| Formula | Symmetry | Case | expt. | Functional | Remark | Phonon-limited resistivity at 300 K [μΩ cm] |
|---|---|---|---|---|---|---|
| GaAlNAs | R3m | under +1.2% shear between [0001] and [11-20] | - | DFT-r2SCAN | doubtful | 72.3 |
| TiAl3 | Pmmm | - | TiAl3 (phase not stated): resistivity = 16.5 μΩ cm (fused sample) | DFT-PBEsol | - | 21.7 |
| BaCa$_{2}$Mg | P4/mmm | - | - | DFT-r2SCAN | - | 39.1 |
| PdRh$_{3}$ | P4/mmm | - | - | DFT-PBEsol | - | 7.8 |